1. K₄LiCuAsSb [Cm, #8]: RS-DDH computed bandgap energy 1.84 eV